Simulation summary

Within r2SCAN, orthorhombic In3AlSbAs3 (No. 38) (remark: doubtful: the gap is so narrow that the bands may be inverted) is found to have a hole effective mass (harmonic mean over directions) of 0.076 m0.

cubic KSrP (No. 216) was studied in MS2 (remark: doubtful), where its hole effective mass (harmonic mean over directions) equals 1.492 m0.

Within r2SCAN, rhombohedral Cd2AlBiO6 (No. 146) (remark: doubtful) is found to have a hole effective mass (harmonic mean over directions) of 2.429 m0.

Within r2SCAN, monoclinic La5LuBi2O6 (No. 8) is found to have a hole effective mass (harmonic mean over directions) of 0.367 m0, a highest phonon frequency at q = 0 for the cell used in the calculation of 487.9 1/cm and a ΔH_mix relative to La3BiO3 (C2/m) and Lu3BiO3 (C2/m) of 43.72 meV atom⁻¹.

Within LDA+U, rhombohedral CdB2GeO6 (No. 148) (remark: doubtful) is found to have a hole effective mass (harmonic mean over directions) of 1.650 m0.

Within PBEsol, triclinic Zr2Ta5NbO12 (No. 1) is found to have a hole effective mass (harmonic mean over directions) of 2.319 m0, a G_VRH of 64.46 GPa, a VRH Young's modulus of 168.6 GPa, a highest phonon frequency at q = 0 for the cell used in the calculation of 764.2 1/cm, a ΔH_mix relative to ZrNb3O6 (R-3) and ZrTa3O6 (R-3) of -1.709 meV atom⁻¹ and a polycrystalline Poisson's ratio ν (Hill average) of 0.307.

BaSr2CaSe2S2 (P2/m) was studied in optB88-vdW, where its hole effective mass (harmonic mean over directions) equals 0.461 m0 and its ΔH_mix relative to BaSr2CaSe4 (P2/m) and BaSr2CaS4 (P2/m) equals 23.25 meV atom⁻¹.

RbK2NaBr4 (P2/m) was studied in rev-vdW-DF2, where its hole effective mass (harmonic mean over directions) equals 1.247 m0.

LiCu2Rh3S6 (R-3) was studied in PBEsol (remark: doubtful: the gap is so narrow that the bands may be inverted), where its hole effective mass (harmonic mean over directions) equals 0.461 m0.

Rb6H4IBr (C2/m) was studied in HLE16 (remark: doubtful), where its hole effective mass (harmonic mean over directions) equals 5.634 m0.

Within MGGAC, RbAg3Se2 (P-3m1) is found to have a hole effective mass (harmonic mean over directions) of 0.612 m0.

rhombohedral Mg3ZnGe2O8 (No. 166) was studied in PBEsol (remark: doubtful), where its hole effective mass (harmonic mean over directions) equals 1.380 m0.

Within mBJ, B5PAs2Sb2 (Imm2) is found to have a hole effective mass (harmonic mean over directions) of 0.260 m0.

Within r2SCAN, trigonal SrSn2Se3 (No. 164) is found to have a hole effective mass (harmonic mean over directions) of 0.212 m0.

cubic NbPtGa (No. 216) was studied in vdW-DF3-opt1 (remark: doubtful), where its hole effective mass (harmonic mean over directions) equals 0.162 m0.

orthorhombic GaHI (No. 71) was studied in TASK, where its hole effective mass (harmonic mean over directions) equals 0.334 m0.